DFT results

[r²SCAN] Ra2SI2 (space group P-3m1): theoretical bandgap energy = 3.38 eV
[GGA-PBE] KAlSeS (space group Pna21): ρ = 2.61 g/cm3, energy relative to competing phases = 29 meV/atom, atomization energy per atom = 3.67 eV/atom
[r2SCAN+rVV10] CsUS3 (space group R-3): ρ = 4.65 g/cm3, energy relative to competing phases = 17 meV/atom, atomization energy per atom = 4.82 eV/atom
[r²SCAN] CaFePH (space group P4/nmm): magnetic moment = 0.00 Bohr magnetons per atom
[r2SCAN+D3] antimony tetroxide (space group P2/c): ρ = 6.56 g/cm3, energy relative to competing phases = 139 meV/atom [expt.: SbO2 (cervantite, Pna21): density = 6.64 g/cm³ (synthetic)]
[r²SCAN] ScRu4Si3 (space group Im-3m): magnetic moment = 0.00 Bohr magnetons per atom
[r²SCAN] BaMn2N2 (space group I4/mmm): theoretical smallest direct gap = 0.39 eV
[GGA-PBE] Co2NiPtN (space group P4/mmm): volume per atom = 11.0 Å3/atom